First-principles data

r2SCAN meta-GGA predicts that Zr3Au2Al in Fd-3m has a rigidity modulus of 45 GPa and a Young modulus of 122 GPa.
r2SCAN meta-GGA gives FeNiAl5 in Amm2 a rigidity modulus of 84 GPa and a Young modulus of 207 GPa.
r2SCAN meta-GGA gives Cu2CdIn2Se5 in C2221 a rigidity modulus of 21 GPa and a Young modulus of 57 GPa.
r2SCAN meta-GGA gives LiMnHfSe4 in Imma a rigidity modulus of 19 GPa and a Young modulus of 51 GPa.
r2SCAN meta-GGA predicts that CrAs in P63/mmc has a rigidity modulus of 68 GPa.
r2SCAN+D4 predicts that Sb4TeS2 in R-3m has a rigidity modulus of 19 GPa and a Young modulus of 49 GPa.
r2SCAN meta-GGA gives FeCo5Al4 in R-3m a rigidity modulus of 92 GPa and a Young modulus of 236 GPa.
r2SCAN meta-GGA gives DySc2Bi in Cmcm a rigidity modulus of 40 GPa and a Young modulus of 100 GPa.